compound & symmetry & method & remark & E_form [eV atom⁻¹] \\
\hline
AgPbAlTe3 & Cm & r2SCAN & - & -0.37 \\
tetragonal Pb2Pd & I4/mcm, no. 140 & r2SCAN & - & -0.23 \\
triclinic Ge3Se4O2 & P1, no. 1 & SCAN & doubtful: it includes the strain energy of another functional's geometry & -0.63 \\
InHBr & C2/m & PET-OMat-S (machine-learned potential) & - & -0.53 \\
tetragonal In4NPSbAs & I-4, no. 82 & SG4 & - & 0.01 \\
orthorhombic Ga2SrTe4 & Cccm, no. 66 & HSE06 & - & -0.89 \\
cubic SrBa2SeO6 & Fm-3m, no. 225 & LDA & - & -2.47 \\
orthorhombic GaTi5 & Cmmm, no. 65 & LDA & doubtful: it includes the strain energy of another functional's geometry & -0.23 \\